First-principles data

With one-shot HSE06 on r2SCAN+rVV10 orbitals and geometries, we obtain for an m-HfO₂ (001) slab in vacuum (P21/c, 2 cation layers) (H₂O adsorbed on both faces, 2 per 26 Å² on each) (remark: not checked against measurements; sensitive to the arrangement of H; the k-mesh can miss a band edge) an ionisation energy I (mean of top and bottom faces) of 7.23 eV, a mean electron affinity of the two faces of 1.06 eV and a computed electronic band gap (counting any surface states) of 6.17 eV. Calculations on the gas-phase reaction Ru(CO)4(PMe3) → Ru(CO)4 + PMe3 with a collision-limit estimate on ωB97M-V//PBE0-D3(BJ) (remark: not checked against measurements) yield an upper bound on log10(k∞/s⁻¹) at 200 °C of -0.8, an upper bound on log10(k∞/s⁻¹) at 300 °C of 2.7 and an upper bound on log10(k∞/s⁻¹) at 400 °C of 5.2. With RPBE//r2SCAN+rVV10, we obtain for the reaction Cu* + HCOOH(g) → Cu(HCOO)* + 0.5 H2(g) at the added Cu atom (originally bonded to 3 Cu) on Cu(111) + adatom (cell area 1.37 nm²) (remark: not checked against measurements) a reaction energy of ligand uptake of -0.33 eV. Calculations on fluorinated MgO(111), with 13.1 bridging F per nm², after replacing 3.3 O per nm² by 2 F each (0.92 nm² cell) with RPBE//r2SCAN+rVV10 (remark: a rebuilt layer, which a real surface needn't reach) yield a vacuum level offset between the modified and unmodified surfaces (modified minus unmodified), referenced to the bulk-like region of the slab of -0.15 eV. With HSE06-D3(BJ)//r2SCAN+rVV10, we obtain for the etch step (*O)2SiF2 + Cl2(g) → (*O)SiClF2 + *OCl (Cl2 breaking the Si-O back bond; once the site has reacted with 1 HF) on a-SiO₂ (1.4 free OH nm⁻²) (at the Si atom initially bonded to two F (1.58, 1.58 Å) and two O (1.59, 1.60 Å), 1.59 Å bond cleaved, 1.45 nm² surface cell) (remark: one patch of a glass that a learned potential made; one site of one small amorphous model; the surface is metastable, as it has a lower form) a computed thin-slab energy gap before the reaction step, taking surface states into account of 7.01 eV, an E_HOMO − E_vac of the slab before reaction of -9.08 eV, a vacuum-aligned LUMO level of the starting slab of -2.07 eV, a computed band gap of the thin slab at the transition state, including surface states of 4.67 eV and a computed band gap of the thin slab with adsorbed products, including surface states of 5.43 eV. Calculations on wurtzite GaN doped with 41.7% Sc on the cation sites ((0001)-oriented film at +3% biaxial strain, single Ga₂₈Sc₂₀N₄₈ special quasirandom structure) with r2SCAN+rVV10 (remark: not checked against measurements) yield an ε11^S (static, ⊥ c) of 11.62 and an ε∥(0) for E ∥ c at fixed strain of 17.65. With HSE06, we obtain for interstitial W in α-Al2O3 in R-3c (in its lowest form at each charge) (remark: the same atoms are lower as another defect; a doubtful state; the supercell may bias an open shell's anisotropy; not checked against measurements) a (+4/+2) charge transition level above the VBM at -1.5% hydrostatic volume change of 3.225 eV, a (+4/+2) charge transition level above the VBM at +1.5% hydrostatic volume change of 3.321 eV, a thermodynamic transition level ε(+4/+2) relative to the valence band maximum under -2% biaxial strain in the (001) plane of 3.139 eV, a thermodynamic transition level ε(+4/+2) relative to the valence band maximum under +2% biaxial strain in the (001) plane of 3.171 eV, a CTL (+4/+2) from the valence band edge at -1% strain, [100] uniaxial loading, most favourable orientation of 3.250 eV and a CTL (+4/+2) from the valence band edge at +1% strain, [100] uniaxial loading, most favourable orientation of 3.255 eV. With rev-vdW-DF2//r2SCAN+rVV10, we obtain for the reaction O-H* + MoO2Cl2 → O-MoOCl2(OH)* at a full inhibitor layer of acetic acid (bound by AcOH + OH* → C2H3O2* + H2O; 3.9 per nm²), less one molecule per cell, on amorphous Ta₂O₅ with 4.7 OH/nm² (supercell area of 1.27 nm²) (remark: not checked against measurements; one patch of a glass that a learned potential made; other bonds change too; the slab has a lower form) a reaction energy to the adsorbed products, relative to the separated reactants of -0.88 eV. With LC-ωPBE-D3(BJ)/SMD//B3LYP-D4, we obtain for the cleavage of the Ga–N bond by HCl in water for the GaCl₂(H₂O)-NH₂ cluster model of GaN (pathway with the new ligand coordinating to the metal first, 3 additional explicit waters, preformed etchant complex at 1 mol/L) (remark: this method missed its lab check; the metal has fewer neighbors than in many solids, so may react far more easily than its film; the metal may hold too few waters; ωB97M-V's barriers on metals are below measured ones) a Δ‡G at 25 °C (greatest increase from the reactants or any preceding local minimum) of 54.3 kJ/mol and a per-bond log10 TST rate (rate in s⁻¹) for 1 M preassociated etchant at T = 25 °C of 3.3. Calculations on the product complex of the gas-phase protolysis Rh(CH2CHCHCH2)Cp + N2H4 → Rh(CH2CHCHCH2)(NH2NH) + CpH (singlet spin state) with PBE0-D3(BJ)//ωB97X-D3(BJ) (remark: not checked against measurements) yield an enthalpy relative to the separated reactants at 298 K of 87.0 kJ/mol. With r2SCAN+rVV10, we obtain for a (001) SrO/BaO superlattice in the rock-salt structure (period of 2 + 1 cation planes, relaxed to zero stress, I4/mmm symmetry, axes apc ≤ bpc) (remark: not checked against measurements) an a-axis length of 5.289 Å, a unit cell parameter b of 5.289 Å, a lattice constant c of 5.275 Å and a cell volume per formula unit of 36.89 Å^3. Calculations on the point defect Rh_In in bixbyite In₂O₃ (most stable geometry for each charge state) with DD-r2SCAN (remark: not checked against measurements) yield a (+1/0) CTL above the VBM of 1.83 eV, a pressure coefficient of ε(+1/0) − EV of 0 meV/GPa and a pressure coefficient of EC − ε(+1/0) of 35 meV/GPa. With optB88-vdW//rev-vdW-DF2, we obtain for SiFCH₃ on the (110) surface of molybdenum (remark: the same calculation in rev-vdW-DF2 missed its lab check) a formation energy relative to CH₄(g), SiH₄(g), HF(g) and H₂(g) of -2.06 eV. Calculations on the gas-phase ion-pair formation e⁻ + AsH(SiH3) → As(SiH3)⁺ (rearranged) + H⁻ + e⁻ with ωB97M-V//ωB97X-D3(BJ) (remark: not checked against measurements) yield a thermochemical threshold Eth(0 K) of 10.38 eV. Calculations on substitutional Mg at the Ti site 4.7 Å below the Si-terminated C54-TiSi₂(111) surface (axis convention a < b < c) with BEEF-vdW on rescaled rev-vdW-DF2 geometries (remark: the same calculation in rev-vdW-DF2 missed its lab check on pure metals; the clean surface is partly reconstructed) yield an E_sub (Mg replacing Ti, solid Mg and Ti as references) of 2.85 eV. Calculations on GaCl₃ on hydroxylated wurtzite-phase ZnO(0001) carrying 5.6 μ-OH groups per nm² (coverage 0.92 × 10¹⁴ cm⁻², molecular state) with r2SCAN+rVV10 (remark: partly dissociated, with a bond stretched by over 18%; the slab has an unscreened polarization field; at best metastable, as a reacted form is lower in r2SCAN+rVV10; a bond of the surface opens) yield a deformation energy of the substrate of 2.07 eV, an E_def(adsorbate) of 2.24 eV, an interaction energy of adsorbate and substrate frozen in their adsorbed geometries of -7.52 eV, a nonlocal dispersion contribution to the adsorption energy of -0.39 eV, a ΔZPE of adsorption of 0.03 eV and a highest normal-mode wavenumber of the adsorbate in the harmonic approximation of 574 cm⁻¹.